Computed values

We ran r²SCAN on AgIn2I3 (Pnma) and found that its magnetization M is 0.00 μB/atom.
We ran r²SCAN on TiF (Fm-3m) and found that its magnetization M is 0.00 μB/atom.
We ran r²SCAN on Sc2Pt (Pnma) and found that its magnetization M is 0.00 μB/atom.
We ran r²SCAN+rVV10 on Ge8Te7Se (R3m) and found that its magnetization M is 0.00 μB/atom.
When ilmenite-type TlSbO3 is calculated with r²SCAN+rVV10, the magnetization M is 0.00 μB/atom.
When Sr(N3)Cl (P2_1/m) is calculated with r²SCAN, the magnetization M is 0.00 μB/atom.
When Zr3SnO8 (Cmmm) is calculated with r²SCAN, the magnetization M is 0.00 μB/atom.
We ran r²SCAN+U on CuV5O12 (C2) and found that its magnetization M is 0.11 μB/atom.